| crystal | case | theory | remark | result |
|---|---|---|---|---|
| amorphous In-Zn oxide (In:Zn = 1:3) | O atom (of a hydroxyl; neighbours Zn at 1.92 Å (which has 4 O), Zn at 2.13 Å (4 O); H at 0.967 Å; 0.97 Å from the defect) at interstitial H (charge -1; as a hydroxyl; nearest metals Zn at 2.5 Å, Zn at 2.6 Å, Zn at 2.7 Å, Zn at 2.7 Å and In at 2.9 Å) | DFT-r2SCAN | not checked against measurements; a learned potential made the glass; it may ionize in a larger cell; metals trap two of the electrons, and in HSE06 such forms are almost never as stable as charge +1; includes a lasting rearrangement of the glass; without the cell's charged background, about 0.2 eV higher per unit of positive charge; with the core hole its sign may differ | O 1s XPS binding energy shift (initial-state approximation) referenced to the mean of all O sites in the defect-free film -0.09 eV; defect-induced initial-state shift in the O 1s binding energy of the same atom 0.15 eV |
| aqueous-phase oxidation by Cl2 of the Si-H bond in silicon modeled as a Si(SiH3)3-H cluster | 3 further explicit waters, etchant at 1 mol/L | DLPNO-CCSD(T)/CBS//B3LYP-D4 plus ωB97M-V/SMD solvation | this method missed its lab check | relative Gibbs energy of the pre-reactive complex (25 °C, separated reactants as zero) 31.6 kJ/mol; ΔG of the product complex vs. separated reactants (25 °C) -278.1 kJ/mol |